Crystal  Space group  Case  Functional  Remark  Result
CaI6KNaSr  R3, #146  uniaxial [11-20] strain of -2%  SevenNet-l3i5 (machine-learned potential)  -  strain-induced change in total energy 0.587 meV per atom; uniaxial stress (tension positive) -0.208 GPa
LiO8Sb3  C2/m, #12  -  DFT-PBEsol  -  calculated bandgap 0.33 eV
C2H12F6N6Ti  C2/m  +2.4% biaxial strain in the (001) plane  r2SCAN+D3(BJ)  doubtful  directionally averaged hole effective mass (harmonic mean) 2.325 m_0
Ag2As2Ba  I4/mmm, #139  -  TPSS  -  electronic density of states near the Fermi level (within about 0.2 eV) 0.397 states/eV per atom
Al4B3P3As4  R3m  -0.75% uniaxial strain along [0001]  DFT-r2SCAN  -  directionally averaged hole effective mass (harmonic mean) 0.294 m_0; strain-induced change in total energy 0.709 meV per atom; uniaxial stress (tension positive) -1.675 GPa
ScTaRuIn  P4mm  -  DFT-PBEsol  without LO-TO splitting  highest Γ-point phonon frequency 225 1/cm
NbC (niobium carbide)  P6_3/mmc, #194  -  DFT (LDA)  -  electronic density of states near the Fermi level (within about 0.4 eV) 0.392 states/eV per atom
AgFe2SbTe4  Aem2, #39  -1.2% isotropic strain within the (001) plane  DFT-HSE06  -  largest atomic spin magnetic moment 3.335 μ_B